| formula | system | method | remark | result |
|---|---|---|---|---|
| alpha-cristobalite SiO2 (101) surface, single silanol coverage 4.9 /nm² | reaction O-Ta(NMe2)4* + OH → O-Ta(NMe2)3(OH)* + NMe2 (ligand's substitution by a radical; following O-H* + Ta(NMe2)5 → O-Ta(NMe2)4* + HNMe2; the grafted Ta is bonded to one O of the surface), lateral cell area of 1.63 nm² | r2SCAN+rVV10 | not checked against measurements; an electron probably moves on adsorption; the surface has already gained unpaired spins | adsorption energy prior to reaction, negative for binding -2.87 eV |
| (2×1) reconstruction of clean Si(001) | reaction In(CH3)3(g) → In(CH3)2* + CH3* (dissociative adsorption; the two halves go to the two atoms of one dimer) at whichever two nearby dimer atoms give the lowest path (bare Si and bare Si), lateral cell size 2.36 nm² | HSE06-D3(BJ)//r2SCAN+rVV10 | not checked against measurements | adsorption energy prior to reaction (negative values indicate binding) -1.04 eV |